DFT results

1. intermetallic Nb$_4$Mn$_3$Fe (Pmmm), +0.8% biaxial strain parallel to (010): DFT-PBEsol calculated E$_{gap}$ 0.00 eV
2. Cu$_2$HgSiS$_4$ (I-42m): r2SCAN+D3(BJ) (remark: doubtful: it includes the strain energy of another functional's geometry) formation energy per atom -0.55 eV/atom
3. hafnium titanium nitride Hf$_4$TiN$_4$ (I4/m): PBEsol+DMFT largest long-lived d-shell local moment in the paramagnetic state 0.173 μB, maximum short-time (τ = 0) d-shell moment 1.503 μB, quasiparticle mass enhancement 1/Z 1.100
4. Y2Zr2BiSb (Cmcm): optB88-vdW (remark: doubtful: it includes the strain energy of another functional's geometry) formation energy per atom -0.71 eV/atom